Compound  Space group  Functional  Result
Hf₂SeS  P3̄m1  r2SCAN+rVV10  mean density of states in a window of roughly ±0.4 eV centred on EF 0.316 states/eV per atom
Pt10NiPd  C2/m  DFT-HSE06  mean density of states in a window of roughly ±0.4 eV centred on EF 0.656 states/eV per atom; largest atomic spin magnetic moment 1.420 Bohr magnetons
TaNb2Ru8Co  Cm  SCAN  mean density of states in a window of roughly ±0.4 eV centred on EF 1.080 states/eV per atom
hafnium molybdenum tin sulfide (HfMoSn₂S₈)  C2/m  DFT (LDA)  mean density of states in a window of roughly ±0.4 eV centred on EF 0.460 states/eV per atom